Computed values

A (11-20) slab of RhCo (R-3m, #166) (7.8 Å film) was studied in PBEsol, where its mean nearest-neighbor separation equals 2.458 Å, its slab thickness between the outermost nuclei equals 6.441 Å and its shortest nearest-neighbor distance equals 2.380 Å.
A (100) slab of WTiO4 (Pmn2_1, #31) (8.5 Å film) was studied in r2SCAN, where its mean nearest-neighbor separation equals 1.884 Å, its slab thickness between the outermost nuclei equals 7.523 Å and its shortest nearest-neighbor distance equals 1.795 Å.